Computed values

1. Hf3ZrO8 in P-4m2, (100) biaxial strain, ε = -0.75%: GGA-PBEsol energy relative to the unstrained structure 1.190 meV per atom, avg. in-plane stress (+ = tension) -2.350 GPa